Computed values

Task: estimate the ωB97M-V/C-PCM//B3LYP-D4 result for the aqueous cleavage of the Si-F bond of Si(SiH3)3-F (a cluster model of silicon after a halogen's etch) by water (helped by NH4⁺) (reactants plus 3 explicit H2O, etchant conc. 1 M, direct non-adduct route) (remark: this method missed its lab check; the change with temperature is unreliable).
Answer: log10(k_Eyring/s⁻¹) per bond at 80 °C with 1 mol/L etchant -3.1

Q: What does DLPNO-CCSD(T)/CBS//B3LYP-D4 plus ωB97M-V/SMD solvation give for the breaking of the Si-Ge bond in a cluster model of SiGe, SiF₃-GeH₃, on reaction with HF in the aqueous phase (3 additional explicit H₂O, etchant at 1 mol L⁻¹, associative reaction path) (remark: this method missed its lab check; the change with temperature is unreliable; a lower path may exist; ωB97M-V's barriers for Ge and SiGe are far above those from measured etch rates)?
A: The log10(k_Eyring/s⁻¹) per bond at 80 °C with 1 mol/L etchant is -2.2.

Q: What does r2SCAN-D4/SMD//B3LYP-D4 give for the hydrolytic cleavage of Si(OSiH₃)₂(CH₃)-OSiH₃ (model cluster for low-k SiOCH) at its Si–O bond with the aid of HF in aqueous medium (reactants plus 3 explicit H2O, etchant conc. 1 M, direct non-adduct route) (remark: this method missed its lab check; the change with temperature is unreliable)?
A: The log10(k_Eyring/s⁻¹) per bond at 80 °C with 1 mol/L etchant is -2.8.

Q: What does LC-ωPBE-D3(BJ)/SMD//B3LYP-D4 give for the aqueous cleavage of the Si-N bond of Si(NHSiH3)2(OH)-NHSiH3 (a cluster model of silicon nitride) by two HF (3 further explicit waters, etchant at 1 mol/L, its parts already together, associative path) (remark: this method missed its lab check; the change with temperature is unreliable; ωB97M-V's Si-N barriers are far below those from measured etch rates)?
A: The log10 k (Eyring, per bond, k in s⁻¹, 80 °C, 1 M preassociated etchant) is 4.3.